{"compound": "clean (0001) facet of Ru", "system": "reaction AlMe2(OiPr) → AlMe(OiPr)* + Me* (AlMe2(OiPr) = isopropoxodimethylaluminium) at a full inhibitor layer of acetic acid (bound by AcOH → C2H3O2* + ½ H2; 7.6 per nm²), less one molecule per cell,, lateral cell area: 1.57 nm²", "method": "r2SCAN+rVV10", "remark": "not checked against measurements", "reaction energy from the separated reactants to the adsorbed products [eV]": -1.84}
{"compound": "reduced-density amorphous InGaZnO4 (ρ = 5.24 g cm⁻³)", "system": "Ga atom (neighbours O at 1.82, 1.83, 1.85 and 1.89 Å; nearest metal Zn at 3.13 Å; 4.71 Å from the defect) at an O vacancy (charge +1; the missing O was bonded to 2 Ga and 1 Zn; nearest metals Ga at 1.8 Å, Zn at 2.1 Å, Ga at 2.7 Å, Zn at 3.1 Å and Zn at 3.6 Å)", "method": "HSE06 on r2SCAN geometries", "remark": "a learned potential made the glass; this form is never the stable one in HSE06", "l = 0 component of the spin population in the atom's PAW augmentation sphere [electrons]": 0.003, "p component of the local spin magnetization in the PAW sphere [electrons]": 0.003, "spin-up minus spin-down d occupation in the atom's PAW sphere [electrons]": 0.001}
{"compound": "Pbcn SnO2 (100) slab model (α-PbO2 prototype, 10 cation layers, no substrate)", "system": "bare slab, Miller indices for a 4.7 × 5.7 × 5.2 Å cell", "method": "PBEsol on r2SCAN+rVV10 geometries", "remark": "not checked against measurements", "γ_surf (mean of both faces) [J/m2]": 1.72, "total energy referenced to the bulk rutile structure (space group P42/mnm) [meV per cation]": 363.3, "relative energy of the corresponding bulk phase (bulk rutile, P42/mnm, taken as zero) [meV per cation]": 42.4, "magnitude of the vacuum-level offset between the two faces [eV]": 0.00}
{"compound": "gaseous Mo(EtCp)(NO)", "system": "name: (ethylcyclopentadienyl)(nitrosyl)molybdenum", "method": "B2GP-PLYP-D3(BJ)//ωB97X-D3(BJ)", "remark": "not checked against measurements; spin-contaminated", "first VDE of the corresponding monoanion [eV]": 1.58}
{"compound": "one Ta atom on free-standing pristine monolayer 1T-ZrS2", "system": "where it lands", "method": "r2SCAN+rVV10", "remark": "this method missed its lab check", "atom-to-midplane distance of the sheet [angstrom]": 2.27}
{"compound": "amorphous HfO2 film surface with an areal OH density of 6.7/nm²", "system": "HfI4 adsorbed on a full inhibitor layer of acetylacetone (enol) (bound by Hacac + OH* → C5H7O2* + H2O; 3.3 per nm²), lateral cell area: 1.19 nm²", "method": "optB88-vdW//r2SCAN+rVV10", "remark": "not checked against measurements; one patch of a glass that a learned potential made; the adsorbed precursor has a lower state, perhaps behind a barrier", "E_ads of the molecule (negative = bound) [eV]": -0.74}
{"compound": "a-InGaZnO (In:Ga:Zn = 1:3:6)", "system": "O atom (bonded to 2 Ga and 1 Zn; 3.77 Å from the defect) at interstitial H (charge -1; as a hydroxyl; nearest metals Zn at 2.4 Å, Zn at 2.4 Å, Zn at 2.6 Å, Ga at 2.7 Å and Ga at 2.8 Å)", "method": "r²SCAN", "remark": "not checked against measurements; a learned potential made the glass; metals trap two of the electrons, and in HSE06 such forms are almost never as stable as charge +1; includes a lasting rearrangement of the glass; without the cell's charged background, about 0.2 eV higher per unit of positive charge; with the core hole its sign may differ", "initial-state O 1s binding energy relative to the average for oxygen in the defect-free film [eV]": 0.45, "O 1s binding energy shift without final-state effects, relative to the same atom in the absence of the defect [eV]": 0.08}
{"compound": "single Cr atom on suspended monolayer h-BN with a B monovacancy, 4% biaxial tension applied", "method": "r2SCAN+rVV10", "remark": "this method missed its lab check", "E_b at the lowest-energy site, relative to the free atom (positive = bound) [eV]": 9.31, "ΔE_TS for atom permeation, referenced to the gas-phase atom [eV]": -8.53, "ΔE at the most stable site vs. bulk Cr [eV]": -5.56, "energy of the penetration transition state referenced to bulk Cr [eV]": -4.78, "energy at the most stable site relative to an adatom on the pristine sheet [eV]": -9.00, "transition-state energy for passing through the sheet, relative to an adatom on the pristine sheet [eV]": -8.22}
{"compound": "ZrO2(-111) (monoclinic, clean surface)", "system": "C atom (in C3H9Si; bonded to 3 H and Si; one of 3 alike) of the adsorbed product of the step SiMe3(NMe2) → SiMe3* + NMe2*, adsorption density 0.75 nm⁻²", "method": "PBEsol ΔSCF on r2SCAN+rVV10 geometries", "remark": "not checked against measurements; the product may have lower forms", "ΔBE(C 1s) vs. C bonded to 3 H and 1 Si in Me3SiNMe2(g) [eV]": -0.36}
{"compound": "carbon-depositing step COH* → OH* + C* on the (111) face of molybdenum", "method": "rev-vdW-DF2", "C-O bond length in the transition state (breaking bond) [angstrom]": 1.85, "TS imaginary mode frequency with a frozen slab (absolute value) [cm^-1]": 317, "q_ads(TS), net Bader charge [e]": -1.34, "zero-point vibrational energy correction to the forward reaction barrier [eV]": -0.04}
{"compound": "indium zinc oxide (amorphous, 1 In per 3 Zn)", "system": "Zn atom (bonded to 4 O; 3.62 Å from the defect) at interstitial H (charge +1; as a hydroxyl; nearest metals Zn at 2.5 Å, Zn at 2.5 Å, Zn at 2.6 Å, Zn at 2.6 Å and Zn at 2.6 Å)", "method": "r²SCAN", "remark": "not checked against measurements; a learned potential made the glass; includes a lasting rearrangement of the glass; without the cell's charged background, about 0.2 eV higher per unit of positive charge; with the core hole its sign may differ", "initial-state Zn 1s binding energy relative to the average for zinc in the defect-free film [eV]": 0.03, "Zn 1s binding energy shift without final-state effects, relative to the same atom in the absence of the defect [eV]": 0.10}
{"compound": "aqueous Ti-O scission with H2O2 as the etching species (no O-O cleavage, Ti(OH)3-OTi(OH)3 cluster for TiO2)", "system": "microsolvated by 3 extra waters, 1 mol/L etchant, metal binds the entering ligand first", "method": "LC-ωPBE-D3(BJ)/SMD//B3LYP-D4", "remark": "this method missed its lab check; the change with temperature is unreliable; the metal has fewer neighbors than in many solids, so may react far more easily than its film; the metal may hold too few waters; ωB97M-V's barriers on metals are below measured ones; forms with a further bridge, which can be much lower, were left out", "log₁₀(k_TST/s⁻¹) per bond (80 °C, [etchant] = 1 M)": 2.3}
{"compound": "uncovered (111) face of rhodium", "system": "Zn atom (in C2H5Zn; bonded to C, and to 3 Rh of the surface) of the adsorbed product of the step ZnEt2 → ZnEt* + Et*, adsorption density 1.01 nm⁻²", "method": "r2SCAN+rVV10", "remark": "the product may have lower forms", "zinc–carbon bond length [angstrom]": 1.96, "smallest r(Zn–Rh) to a substrate atom [angstrom]": 2.54, "maximum bond length r_max(Zn–Rh_surf) [angstrom]": 2.59, "z − z(top heavy atom of the adsorbate-free surface) [angstrom]": 2.1}
{"compound": "C2 on Hf/N-terminated HfN(100)", "method": "rev-vdW-DF2", "remark": "the program warned about an electronic state", "net Bader charge of the adsorbate [e]": -1.27, "adsorbate-induced work function change, one adsorbate per 1.03 nm² [eV]": 0.98, "maximum harmonic vibrational wavenumber of the adsorbate [cm^-1]": 1795}
{"compound": "a-InGaZnO (In:Ga:Zn = 1:3:2)", "system": "In atom (with a share of the trapped electrons; neighbours O at 2.12, 2.18, 2.38 and 2.42 Å; nearest metal Ga at 2.64 Å; 2.2 Å from the defect) at an O vacancy holding one H (charge -1; as H on metal; the missing O was bonded to 1 In and 3 Ga; nearest metals Ga at 1.8 Å, Ga at 2.2 Å, In at 2.2 Å, Ga at 2.4 Å and Ga at 3.0 Å)", "method": "HSE06 on r2SCAN geometries", "remark": "such values missed their lab check, which had only other elements; a learned potential made the glass; metals trap two of the electrons, and in HSE06 such forms are almost never as stable as charge +1; includes a lasting rearrangement of the glass", "¹¹⁵In quadrupolar coupling constant C_Q [MHz]": -331, "EFG asymmetry parameter η": 0.68}
{"compound": "SiHF2* → SiF2* + H* on C49 TiSi2(021) (Si-terminated, a < c < b setting)", "method": "r2SCAN+rVV10//rev-vdW-DF2", "remark": "not checked against measurements", "reaction energy for separately adsorbed reactants and products [eV]": -0.36}
{"compound": "Cl-passivated 2×1 Si(100) surface with each dimer atom capped by a single Cl", "system": "one impact of a neutral 50 eV Ar atom, incident at 75° from the normal, on a line that passes 1.52 Å from Cl 1.9 Å above the top and 0.90 Å from Cl 1.9 Å above the top, slab at 0 K, depths below the host's highest atom, negative above it", "method": "r2SCAN molecular dynamics", "remark": "one trajectory, not a mean", "instantaneous depth of the bombarding particle 0.8 fs into the trajectory [angstrom]": -5.55, "instantaneous depth of the bombarding particle 5 fs into the trajectory [angstrom]": -5.38, "instantaneous depth of the bombarding particle 9.2 fs into the trajectory [angstrom]": -5.21, "instantaneous depth of the bombarding particle 13.4 fs into the trajectory [angstrom]": -5.05, "instantaneous depth of the bombarding particle 17.6 fs into the trajectory [angstrom]": -4.88, "instantaneous depth of the bombarding particle 21.7 fs into the trajectory [angstrom]": -4.71}
{"compound": "Co(CH2CHCH2)(CO)3 on Co/Si-terminated CoSi2(110)", "method": "detailed balance with unit sticking on rev-vdW-DF2", "remark": "this method missed its lab check on binding energies", "desorption rate constant at 200 °C, log10(k/s⁻¹)": 12.1, "desorption rate constant at 300 °C, log10(k/s⁻¹)": 12.9, "desorption rate constant at 400 °C, log10(k/s⁻¹)": 13.4}
{"compound": "polar orthorhombic (Pca21) ZrO2 with La on 6.25% of the cation sites, compensating vacancies on 1.56% of the O sites and uncompensated vacancies on 3.12% of the O sites", "system": "stress-free, one quasi-random Zr30La2O61 cell", "method": "r2SCAN+rVV10", "remark": "the gap is narrow, which makes responses unsure", "effective frequency of the polar phonons [cm^-1]": 296}
{"compound": "a-InGaZnO (In:Ga:Zn = 3:1:1)", "system": "O atom (bonded to 2 In, 1 Ga and 1 Zn; 2.22 Å from the defect) at an O vacancy holding one H (charge -1; as H on metal; the missing O was bonded to 2 In and 2 Zn; nearest metals Ga at 1.6 Å, In at 1.6 Å, Zn at 2.1 Å, Ga at 3.2 Å and Zn at 3.4 Å)", "method": "LAK on r2SCAN geometries", "remark": "such values missed their lab check; a learned potential made the glass; it may ionize in a larger cell; metals trap two of the electrons, and in HSE06 such forms are almost never as stable as charge +1", "¹⁷O quadrupole coupling constant (C_Q) [MHz]": 2.40}
{"compound": "solid C15H30N3O6Sb (SMILES CCN(CC)C(=O)[O][Sb]([O]C(=O)N(CC)CC)[O]C(=O)N(CC)CC)", "system": "molecular crystal, space group R-3, 2 formula units per primitive cell", "method": "rev-vdW-DF2", "mean distance between bonded antimony and oxygen atoms [angstrom]": 2.097, "min. intermol. Sb-H dist. [angstrom]": 3.03, "min. intermol. Sb-C dist. [angstrom]": 3.85, "min. intermol. O-H dist. [angstrom]": 2.42}
{"compound": "As in place of one Si atom 0.4 Å below the Si-terminated TaSi2(10-12) surface", "method": "r2SCAN+rVV10 on rescaled rev-vdW-DF2 geometries", "remark": "the same calculation in rev-vdW-DF2 missed its lab check on pure metals", "formation energy of substitutional As at the Si site relative to AsH3(g) − 3/2 H2(g) and Si(s) [eV]": -1.51, "energy change on moving the impurity to this site from an equivalent site 4.2 Å below the surface [eV]": -1.34}
{"compound": "low quartz (SiO2)", "system": "Re(Si) defect, net spin moment: 4 μB for charge -1, 3 μB for charge -2, metastable defect configuration for charge -2", "method": "HSE", "remark": "the spin is unsure; one vibration describes it poorly; such values missed their lab check", "S_HR in charge state -1, from the geometry of charge state -2": 140, "energy of the effective phonon mode at charge -1, 1D configuration coordinate for the -1/-2 transition [meV]": 18, "S_HR in charge state -2, from the geometry of charge state -1": 41, "energy of the effective phonon mode at charge -2, 1D configuration coordinate for the -1/-2 transition [meV]": 24, "FWHM at 0 K of the luminescence from hole capture by a centre of charge -2 [eV]": 0.59}
{"compound": "bond-breaking step that turns adsorbed Ir(C2H5)(CO)3 into adsorbed Ir(C2H4)(CO)3 plus hydrogen adatom on Al/Ir-terminated IrAl(110)", "method": "optB88-vdW//rev-vdW-DF2", "remark": "this method puts whole depositions too far uphill", "reaction energy for separately adsorbed reactants and products [eV]": -0.25}
{"compound": "beta-Si3N4", "space_group": "#176", "system": "Au(Si) defect, net magnetization 1 μB (q = 0), 0 μB (q = -1)", "method": "r²SCAN", "remark": "the spin is unsure; such barriers missed their lab check, and real ones can be far lower", "Marcus hole-capture barrier, q = -1 [eV]": 0.04}
{"compound": "(10-10) surface of AlN with one OH group bound to each outermost aluminum atom and one hydrogen atom to each outermost nitrogen atom", "system": "Hf atom (bonded to 4 Cl, and to 2 O of the surface) of intact adsorbed HfCl4, adsorption density 1.08 nm⁻²", "method": "r2SCAN on r2SCAN+rVV10 geometries", "remark": "the surface is metastable, as it has a lower form", "net Bader charge of the hafnium atom in the ground state [e]": 2.49, "final-state Bader charge of Hf, including the core-hole charge [e]": 2.52, "Bader electrons gained by the adsorbate upon core-hole creation (overestimates the charge transfer)": 0.22}
{"compound": "gas-phase dissociative ionization e⁻ + SiMe(OEt) → Si(OEt) + CH3⁺ + 2 e⁻", "method": "PBE0-D3(BJ)//ωB97X-D3(BJ)", "remark": "not checked against measurements", "thermochemical threshold at 0 K [eV]": 13.04}
{"compound": "CH4 adsorbed on bare α-Al2O3(0001)", "system": "coverage 0.73 per nm², intact", "method": "r2SCAN+rVV10", "net Bader charge of the adsorbate [e]": 0.01, "vacuum-level change caused by the adsorbate [eV]": -0.40}
{"compound": "wurtzite-type Al0.75Sc0.25N with zinc substituted on 8.33% and titanium on 8.33% of the cation sites", "system": "no applied stress, one SQS realization with cell contents Al28Sc12Ti4Zn4N48", "method": "HSE", "static dielectric constant perpendicular to c at fixed strain": 9.85, "static dielectric tensor component ε_33 at fixed strain": 13.87}
{"compound": "substitutional defect Ta_Pt in an unsupported 1T-PtSe2 sheet one monolayer thick", "method": "HSE", "remark": "the spin is unsure; may be a broken-symmetry spin state; such sites, shapes and spins missed their lab check", "total spin moment, charge state -1 [μ_B]": 0.0}
{"compound": "the gas-phase reaction Fe(C6H6)(cod) → Fe(C6H6) + cod", "system": "cod: 1,5-cyclooctadiene", "method": "ωB97M(2)//PBE0-D3(BJ)", "remark": "not checked against measurements; the functionals disagree widely; far from the other functionals", "bond dissociation enthalpy, ΔH_298 [kJ/mol]": 411.2}
{"compound": "H3O⁺-assisted cleavage of the Si–N bond of Si(NHSiH3)(NH2)2-NH2 (a Si3N4 model cluster) by HF in water", "system": "3 more waters included explicitly, 1 mol dm⁻³ etchant with its components already associated, proceeds associatively", "method": "r2SCAN-D4/SMD//B3LYP-D4", "remark": "this method missed its lab check", "ΔG‡ of TS4 measured from the separated reactants (Si–F bond-forming step, 25 °C) [kJ/mol]": -74.8, "free energy of the adduct INT4 relative to the isolated reactants at 25 °C [kJ/mol]": -158.3, "ΔG of TS5 (Si–N cleavage) vs. separated reactants at 25 °C [kJ/mol]": -124.9, "product-complex free energy at 25 °C, referenced to the free reactants [kJ/mol]": -156.9}